Calculated properties

| Formula | System | Method | Remark | Result |
|---|---|---|---|---|
| gaseous SnClBr | name: bromochlorotin | CCSD(T)//ωB97X-D3(BJ) | not checked against measurements | vertical ionization energy 9.96 eV; adiabatic ionization energy 9.75 eV; vertical electron affinity 1.43 eV; adiabatic electron affinity 1.66 eV; anion vertical detachment energy 1.79 eV |
| gaseous chd | name: 1,3-cyclohexadiene | CCSD(T)//ωB97X-D3(BJ) | - | vertical ionization energy 8.50 eV; adiabatic ionization energy 8.23 eV |
| gaseous ZrF4(py) | name: tetrafluoro(pyridine)zirconium | B2GP-PLYP-D3(BJ)//ωB97X-D3(BJ) | not checked against measurements | vertical ionization energy 10.67 eV; adiabatic ionization energy (the cation is in loosely held pieces) 10.01 eV; vertical electron affinity 0.27 eV; adiabatic electron affinity 0.91 eV; anion vertical detachment energy 1.50 eV |
| gaseous ZnEt2 | name: diethylzinc (DEZ) | B2GP-PLYP-D3(BJ)//ωB97X-D3(BJ) | - | vertical ionization energy 8.59 eV |